DFT results

| crystal | symmetry | case | observed | theory | remark | result |
|---|---|---|---|---|---|---|
| tetragonal Pt5TlPb | P4/mmm, #123 | - | - | PET-MAD-S 1.6 (machine-learned potential) | - | bulk modulus 145 GPa |
| HfTiN2 | P-6m2 | on the lattice of HfZrN2 | - | GGA-PBEsol | doubtful | mean Fermi velocity 3.710 10⁵ m/s |
| Cd3Zn5S8 | P3m1 | - | - | GGA-PBEsol | - | lowest optical phonon at the zone centre (negative if imaginary) 20.17 cm⁻¹ |
| rhombohedral GaAlAsSb | R3m, #160 | biaxially strained by +2% in the (10-10) plane | - | PET-MAD-S 1.6 (machine-learned potential) | - | volume 27 Å³ per atom |
| tetragonal Mg6Zn2GaN | P4/mmm, #123 | - | - | PET-OMat-S (machine-learned potential) | - | elastic constant C44 6.60 GPa |
| HfZrS4 | - | sheet, +3.6% uniaxial strain along a shortest lattice vector | - | LDA | - | energy relative to the unstrained cell 11.77 meV/atom; uniaxial stress, positive in tension 2.735 N/m |
| orthorhombic RbSrI3 | Pnma, #62 | - | - | GGA-PBEsol | - | mean electron effective mass 0.66 electron masses |
| CdHgSe2 | P3m1 | +1.5% uniaxial strain along [1-100] | - | Stillinger-Weber (force field) | - | energy relative to the unstrained cell 1.280 meV/atom; uniaxial stress, positive in tension 0.983 GPa |
| rhombohedral Sn2CO | R-3m, #166 | - | - | SevenNet-l3i5 (machine-learned potential) | - | volume 15 Å³ per atom |
| PbCdSnTe3 | Cm | - | - | GGA-PBEsol | - | shortest distance from Sn to its first shell of neighbours 3.081 Å; longest distance from Sn to its first shell of neighbours 3.205 Å |
| hexagonal WReSe4 | P-6m2, #187 | - | - | GGA-PBE | - | net magnetic moment 0.1 μB per atom |
| rhombohedral AlGaMgSe4 | R3m, #160 | - | - | r²SCAN | - | formation energy -0.9 eV per atom |
| trigonal CuIr3Ni2 | P3m1, #156 | - | - | RPBE | - | net magnetic moment 0.3 μB per atom |
| CdTe | - | - | band gap 1.56 eV (bulk) | HSE06@PBE | - | calculated band gap 1.4 eV |
| Na2BaFe4F12 | Cm | - | - | PBE+U | - | lattice constant a 11.60 Å; lattice constant b 8.028 Å; lattice constant c 8.204 Å; β of the conventional cell 134.9 ° |
| Rb2AuCuO4 | Amm2 | - | - | SevenNet-0 (machine-learned potential) | without LO-TO splitting | highest zone-center phonon frequency 587 cm⁻¹ |
| tetragonal GdNi2Ge2 | I4/mmm, #139 | - | - | GGA-PBE | - | lowest optical phonon at the zone centre (negative if imaginary) 61.89 cm⁻¹ |
| Co4NiSi10 | Immm | +1.8% shear strain between [100] and [001] | - | GGA-PBEsol | - | mean distance to the nearest neighbour 2.290 Å; shortest distance from Si to its first shell of neighbours 2.281 Å; longest distance from Si to its first shell of neighbours 2.710 Å |
| beta-Y2Si2O7 | C2/m, #12 | - | - | AM05 | - | calculated smallest direct gap 4.903 eV |
| orthorhombic Pb3Ge3Si4 | Imm2, #44 | - | - | revPBE | - | density of states within about 0.2 eV of the Fermi level 0.212 states/eV per atom |
| SiO2 | Imma | - | SiO2 (phase not stated): band gap 9.0 eV (300 K) | HSE06@PBE | - | calculated band gap 7.2 eV |
| cubic HfVSi | F-43m, #216 | - | - | GGA-PBE | without LO-TO splitting | highest zone-center phonon frequency 235 cm⁻¹ |
| MgO | - | atomically thin sheet | - | PBE+D3 | - | formation energy -2.1 eV per atom |
| monoclinic Zr2TiPtSi4 | Pm, #6 | (001) plane strained biaxially by -3%, remaining dimensions unchanged | - | GGA-PBEsol | - | energy relative to the unstrained cell 35.59 meV/atom; mean in-plane stress, positive in tension -12.21 GPa |
| monoclinic CaMgH4 | P21/m, #11 | biaxially strained by -2.25% in the (010) plane | - | GGA-PBE | - | lowest optical phonon at the zone centre (negative if imaginary) 112.6 cm⁻¹ |
| hexagonal Gd2O3 | P-3m1 | -3% uniaxial strain along [11-20], other dimensions held | - | rigid-ion Morse (force field) | - | energy relative to the unstrained cell 7.266 meV/atom; uniaxial stress, positive in tension -5.370 GPa |
| orthorhombic BaTiO3 | - | biaxially strained by +0.5% in the (001) plane | unstrained BaTiO3 (tetragonal, P4mm): smallest direct gap 3.13 eV (single crystal, 298 K, from k^2 extrapolation, optical absorption edge) | HSE03 | - | calculated smallest direct gap 4.093 eV |
| CaAl2ZrO6 | R32 | at 4.5 GPa | - | GGA-PBE | - | mean electron effective mass 2.10 electron masses |
| trigonal InGaN2 | P3m1, #156 | - | - | PBE+D4 | - | shear modulus (Hill average) 69.08 GPa; Young's modulus (Hill average) 179.2 GPa; elastic constant C11 240.2 GPa; elastic constant C12 101.3 GPa; elastic constant C13 87.61 GPa |
| cubic LaAgO3 | Pm-3m, #221 | at 10 gigapascals | - | GGA-PBEsol | - | volume 12 Å³ per atom |
| TiVO4 | - | sheet | - | LDA (VWN) | - | net magnetic moment 0.2 μB per atom |
| rhombohedral Zr2CN | R-3m, #166 | - | - | GGA-PBE | - | volume 13 Å³ per atom |